DFT results

r²SCAN predicts that the (001) facet of B20 nickel monosilicide (thickness t = 8.9 Å) (remark: doubtful: it includes the strain energy of another functional's geometry) has a surface energy of 0.9 J/m².

SevenNet-l3i5 (machine-learned potential) gives the (11-20) facet of rhombohedral ordered In₀.₅Al₀.₅As₀.₅Sb₀.₅ (#160) (thickness t = 4.4 Å) a surface energy of 0.4 J/m².

PBEsol gives the (100) facet of monoclinic ordered W₀.₅Mo₀.₅Si₂ (#12) (thickness t = 12.2 Å) (remark: doubtful: it includes the strain energy of another functional's geometry) a surface energy of 2.7 J/m².

PBEsol gives the (010) facet of orthorhombic NiPdSi₂ (#26) (thickness t = 11.7 Å) a surface energy of 2.0 J/m².

PET-OMAD-S (machine-learned potential) gives the (010) facet of orthorhombic ordered Sc₀.₈Al₀.₂N (#71) (thickness t = 6.7 Å) a surface energy of 1.3 J/m².

SevenNet-l3i5 (machine-learned potential) predicts that the (11-20) surface of PdZn (R-3m) (8.5 Å film) has a surface energy of 1.4 J/m².

PBE predicts that the (100) facet of tetragonal RhLaSi₃ (#107) (thickness t = 4.3 Å) has a surface energy of 1.2 J/m².

rVV10 gives the (001) surface of WGe2 (I4/mmm) (8.3 Å film) (remark: doubtful: it includes the strain energy of another functional's geometry) a surface energy of 1.4 J/m².